{"compound": "monoclinic ordered Sr0.5Ba0.5Ag2O2", "space_group": "C2, #5", "method": "r2SCAN+rVV10", "calculated bandgap [eV]": 1.85}
{"compound": "orthorhombic ordered CdS0.25Te0.75", "space_group": "Pmm2, #25", "method": "SevenNet-l3i5 (machine-learned potential)", "lowest optical phonon frequency at Γ (imaginary shown as negative) [cm⁻¹]": 29.27}